| Formula | System | Functional | Remark | Result |
|---|---|---|---|---|
| SiCl2I* → SiCl2* + I* on the Mo/Si-terminated (110) surface of tetragonal MoSi2 | - | r2SCAN+rVV10//rev-vdW-DF2 | the same calculation in rev-vdW-DF2 missed its lab check; the top lies below the separated reactants or products | forward barrier E_a,fwd, referenced to the adsorbed reactant 0.01 eV |
| reaction Ta((CH3)3CN)(N(CH3)2)2* → Ta(N(CH3)2)2* + (CH3)3CN* on Al-terminated Al3Ta(110) | - | r2SCAN+rVV10//rev-vdW-DF2 | the same calculation in rev-vdW-DF2 missed its lab check; the saddle has no imaginary mode on a rigid slab | forward barrier E_a,fwd, referenced to the adsorbed reactant 1.39 eV |
| the reaction CH2CHCHCH2* → CH2CHCHCH* + H* on Al-terminated θ-CuAl2(001) | - | r2SCAN+rVV10//rev-vdW-DF2 | the same calculation in rev-vdW-DF2 missed its lab check | forward barrier E_a,fwd, referenced to the adsorbed reactant 1.73 eV; E_TS − E(gas-phase reactant) -0.22 eV |
| AlH(CH2CHCH2)* fragmentation step giving AlH* + CH2CHCH2* on a NiAl(110) slab with an Al/Ni mixed termination | - | RPBE//rev-vdW-DF2 | - | forward barrier E_a,fwd, referenced to the adsorbed reactant 1.10 eV |
| dissociation of adsorbed Mo(NO) into Mo* and NO* on Mo(111) | - | rev-vdW-DF2 | this method missed its lab check; only an estimate, as no saddle converged | forward barrier E_a,fwd, referenced to the adsorbed reactant 0.27 eV |
| elementary step SiHI2* → SiI2* + H* on the Ni-terminated (100) surface of δ-Ni2Si (axes b < a < c) | - | optB88-vdW//rev-vdW-DF2 | the same calculation in rev-vdW-DF2 missed its lab check | forward barrier E_a,fwd, referenced to the adsorbed reactant 0.37 eV |
| the reaction cyclo[CH(SiH2)CHCHCHCH]* → cyclo[CH(SiH)CHCHCHCH]* + H* on Ni/Si-terminated NiSi(111) | - | r2SCAN+rVV10//rev-vdW-DF2 | the same calculation in rev-vdW-DF2 missed its lab check; the surface itself rearranges; a lower path, on which other bonds change too, may exist | forward barrier E_a,fwd, referenced to the adsorbed reactant 0.29 eV |
| cleavage of iodine from surface-bound SiF2I2, with SiF2I and I both staying adsorbed, on NbSi2(10-12) terminated by silicon | - | optB88-vdW//rev-vdW-DF2 | the same calculation in rev-vdW-DF2 missed its lab check; the saddle is mainly another motion than the bond's breaking | forward barrier E_a,fwd, referenced to the adsorbed reactant 0.16 eV; E_TS − E(gas-phase reactant) -0.44 eV |
| the reaction CCCCC* → CCC* + C2* on Al-terminated Al3Ti(110) | - | optB88-vdW//rev-vdW-DF2 | the same calculation in rev-vdW-DF2 missed its lab check | forward barrier E_a,fwd, referenced to the adsorbed reactant 1.04 eV |
| H loss from SiHBr3* to give SiBr3* and H* on the Si-terminated (210) facet of TiSi (axis convention b < c < a) | - | optB88-vdW//rev-vdW-DF2 | the same calculation in rev-vdW-DF2 missed its lab check; it probably has a faster way to split | forward barrier E_a,fwd, referenced to the adsorbed reactant 0.01 eV; E_TS − E(gas-phase reactant) -1.74 eV |
| decomposition of surface-bound RuO2 to surface-bound RuO and O on Ru(0001) with 3.9 coadsorbed C atoms per nm² | 1.02 nm² cell | RPBE//rev-vdW-DF2 | the search may have missed a lower arrangement of the layer | forward barrier E_a,fwd, referenced to the adsorbed reactant 0.34 eV |
| TaNCl2* dissociation into TaCl2* and N* on the N-terminated ε-TaN(10-11) surface | - | optB88-vdW//rev-vdW-DF2 | the same calculation in rev-vdW-DF2 missed its lab check; the saddle has no imaginary mode on a rigid slab | forward barrier E_a,fwd, referenced to the adsorbed reactant 1.60 eV |
| surface reaction CH2C(ads) → CH2(ads) + C(ads) on Ru/Si-terminated, CsCl-structured RuSi(110) | - | RPBE//rev-vdW-DF2 | - | forward barrier E_a,fwd, referenced to the adsorbed reactant 2.28 eV |
| Al(CH3)Br2* fragmentation step giving AlBr2* + CH3* on an Al3Sc(111) slab with an Al/Sc mixed termination | - | rev-vdW-DF2 | this method missed its lab check | forward barrier E_a,fwd, referenced to the adsorbed reactant 0.90 eV; E_TS − E(gas-phase reactant) -1.01 eV |
| the reaction AlH(N(CH3)3)* → AlH* + N(CH3)3* on Ni(111) | - | r2SCAN+rVV10//rev-vdW-DF2 | the same calculation in rev-vdW-DF2 missed its lab check; only an estimate, as no saddle converged; further bonds break past the saddle | forward barrier E_a,fwd, referenced to the adsorbed reactant 1.25 eV |
| cleavage of hydrogen from surface-bound CH2NH, with CH2N and H both staying adsorbed, on CoSi2(111) terminated by silicon | - | rev-vdW-DF2 | this method missed its lab check | forward barrier E_a,fwd, referenced to the adsorbed reactant 1.36 eV; E_TS − E(gas-phase reactant) -0.26 eV |
| BF3(ads) → BF2(ads) + F(ads) on the Ir(111) surface | - | r2SCAN+rVV10//rev-vdW-DF2 | the same calculation in rev-vdW-DF2 missed its lab check; the top lies below the separated reactants or products | forward barrier E_a,fwd, referenced to the adsorbed reactant 0.70 eV; E_TS − E(gas-phase reactant) 0.38 eV |
| the reaction Co(EtCp)2* → Co(cyclo[C(CHCH3)CHCHCHCH])(EtCp)* + H* on Al/Co-terminated CoAl(110) | - | rev-vdW-DF2 | this method missed its lab check | forward barrier E_a,fwd, referenced to the adsorbed reactant 0.62 eV; E_TS − E(gas-phase reactant) -1.11 eV |
| the reaction Al(CH3CH(CH2)CH3)(CH2CHCH2)* → Al(CH3CH(CH2)CH3)* + CH2CHCH2* on Al/Ir-terminated IrAl(110) | - | r2SCAN+rVV10//rev-vdW-DF2 | the same calculation in rev-vdW-DF2 missed its lab check | forward barrier E_a,fwd, referenced to the adsorbed reactant 0.25 eV |
| reaction MoH2Cp2* → MoHCp2* + H* on Si-terminated Mo3Si(110) | - | r2SCAN+rVV10//rev-vdW-DF2 | the same calculation in rev-vdW-DF2 missed its lab check | forward barrier E_a,fwd, referenced to the adsorbed reactant 0.36 eV; E_TS − E(gas-phase reactant) -1.10 eV |
| the reaction HN(CH3)2* → N(CH3)2* + H* on Si-terminated C49-TiSi2(021) (axes a < c < b) | - | r2SCAN+rVV10//rev-vdW-DF2 | the same calculation in rev-vdW-DF2 missed its lab check | forward barrier E_a,fwd, referenced to the adsorbed reactant 0.97 eV; E_TS − E(gas-phase reactant) -0.27 eV |
| dissociation of SiCl3N(C(CH3)(NCH3))(CH3)* into Me-amd* and SiCl3* on the Si-terminated IrSi(011) surface (axes b < a < c) | Me-amd: N,N'-dimethylacetamidinate | optB88-vdW//rev-vdW-DF2 | the same calculation in rev-vdW-DF2 missed its lab check; a lower, chelated state may have been missed; only an estimate, as no saddle converged | forward barrier E_a,fwd, referenced to the adsorbed reactant 0.61 eV |
| CH3CH2O(ads) → CH3CHO(ads) + H(ads) on the Co(0001) surface | - | RPBE//rev-vdW-DF2 | - | forward barrier E_a,fwd, referenced to the adsorbed reactant 1.04 eV |
| the reaction Mo(NH2)Cl* → Mo(NH2)* + Cl* on Mo/N-terminated β-Mo2N(001) | - | r2SCAN+rVV10//rev-vdW-DF2 | the same calculation in rev-vdW-DF2 missed its lab check; the program warned about an electronic state | forward barrier E_a,fwd, referenced to the adsorbed reactant 0.66 eV |
| CH2NC(CH3)NC(ads) → CHNC(CH3)NC(ads) + H(ads) on the Rh(111) surface | - | optB88-vdW//rev-vdW-DF2 | the same calculation in rev-vdW-DF2 missed its lab check | forward barrier E_a,fwd, referenced to the adsorbed reactant 0.47 eV |
| SiCl3(ads) → SiCl2(ads) + Cl(ads) on the Cu(111) surface | - | r2SCAN+rVV10//rev-vdW-DF2 | the same calculation in rev-vdW-DF2 missed its lab check | forward barrier E_a,fwd, referenced to the adsorbed reactant 0.19 eV |
| the reaction CH2CH* → C2H2* + H* on Hf/N-terminated HfN(100) | - | rev-vdW-DF2 | this method missed its lab check; the program warned about an electronic state | forward barrier E_a,fwd, referenced to the adsorbed reactant 1.02 eV |
| SiHCl2(ads) → SiHCl(ads) + Cl(ads) on CoSi(100) with mixed Co/Si termination | - | rev-vdW-DF2 | this method missed its lab check | forward barrier E_a,fwd, referenced to the adsorbed reactant 0.19 eV |